{"compound": "tetragonal MoW5", "space_group": "P4/mmm, no. 123", "system": "(110) facet, slab thickness = 8.9 Å", "method": "DFT-PBEsol", "specific surface energy [J/m2]": 3.51}